DFT results

Q: What does r²SCAN give for Ru_Cu at the Al-terminated θ-CuAl<sub>2</sub>(001)/N-terminated WC-type TaN(0001) coincidence interface (1 solute per 1.08 nm², 3:15 surface unit cell match, twist angle 15°, TaN strain 0.1% and -3.7%) (remark: this method missed its lab check; an idealized interface, with no sites tried inside the TaN; the fracture surfaces are metastable; the conductor would break within itself first)?
A: The Δ(2γ_int) per solute atom in the Rice-Wang model, solute on the CuAl<sub>2</sub> fracture surface (negative = embrittling) is -0.33 eV and the ΔW<sub>sep</sub>/A, solute on the CuAl<sub>2</sub> fracture surface is -0.05 J/m².

Q: What does GGA-PBEsol give for Ge at the Σ11 (113)[1-10] symmetric tilt grain boundary in bcc Mo (one impurity atom per 0.99 nm²) (remark: only its sign in r2SCAN was checked against measurements)?
A: The Rice-Wang change in cleavage work per impurity atom (negative when embrittling), impurity at its minimum-energy site on either cleaved surface is -1.06 eV.

Task: estimate the GGA-PBEsol result for Re solute atom at the [1-10]-axis Σ3 symmetric tilt CSL boundary on the (111) plane of bcc W (one impurity atom per 0.70 nm²) (remark: only its sign in r2SCAN was checked against measurements).
Answer: Rice-Wang change in cleavage work per impurity atom (negative when embrittling), impurity at its minimum-energy site on either cleaved surface 0.17 eV